When the reaction Si-H + H2O → Si-OH + H2 of one molecule with one Si-H bond in amorphous SiCN:H with a hydrogen content of 39 at.% (simulation cell Si36N22C28H54) (scissile bond 1.49 Å, one site picked for a low-lying TS, Si reaction center bound to 1 H, 2 N and 1 C, departing H bound to 1 Si) is calculated with r2SCAN+rVV10 (remark: not checked against measurements; the glass is a bond-switching model), the energy of the pre-reaction complex relative to the gas-phase molecule and the bare glass is -0.42 eV.
When the reaction Si-Si + H2 → Si-H + H-Si of one molecule with one Si-Si bond in hydrogenated amorphous silicon carbide (a-SiC:H, 42 at.% H, Si40C44H60 cell) (at one 2.29 Å bond picked for a low transition state, with the attacked Si bonded to 2 C and 2 Si, and the leaving Si to 1 H, 2 C and 1 Si at angles of 94°, 107° and 116° to the bond) is calculated with r2SCAN on r2SCAN+rVV10 geometries (remark: not checked against measurements; the glass is a bond-switching model), the energy of the pre-reaction complex relative to the gas-phase molecule and the bare glass is 0.22 eV.